| Crystal | Symmetry | System | Functional | Remark | Result |
|---|---|---|---|---|---|
| bare Ni(111) | - | C atom (in CO; bonded to O, and to 3 Ni of the surface) of the adsorbed product of the step CoCp(CO)2 → Co(C5H5)(CO)* + CO*, coverage 1.20 per nm² | r²SCAN on r²SCAN+rVV10 geometries | the product may have lower forms | Bader charge of C (ground state) 0.67 e; Bader charge of C (with the core hole, counting its charge) -0.02 e; adsorbate's gain of Bader electrons with the core hole (which overstates the charge transfer) 1.15 |
| non-crystalline Zr2Al2O7 | - | one H2 molecule, at one cell's lowest site, centred 2.26 Å from the nearest atom of the undisturbed glass, closest contact H to O 2.01 Å, at rest | r²SCAN+rVV10 | a learned potential made the glass; for the intact gas, which may also react with the glass | Bader charge of the molecule -0.01 e; bond length in the molecule 0.761 Å; largest displacement of an atom of the glass 0.10 Å; strain energy of the glass 0.06 eV |
| interstitial Y solute atom in amorphous Si:H with c_H = 10 at.% | - | mean over cells' lowest sites | PBEsol on r²SCAN geometries | not checked against measurements; a learned potential made the glass; charge or spin leaves the guest in some cells; this method may prefer other sites | transition level above valence band (+2/+1) 0.17 eV |
| polar orthorhombic HfO2 | Pca2_1 | hydrogen interstitial neighboring tantalum substituting for hafnium, in its lowest form at each charge | DD-r²SCAN | the pair may not be bound; not checked against measurements | relaxation volume (charge +2, Fermi level at the valence band top) -1.6 Å³; relaxation volume (charge +2, Fermi level at the conduction band bottom) 2.0 Å³; slope of the formation energy with tensile biaxial strain in the (001) plane (charge +2, Fermi level at the valence band top) 30 meV/%; slope of the formation energy with tensile strain under uniaxial stress along [100] (charge +2, Fermi level at the valence band top) -42 meV/% |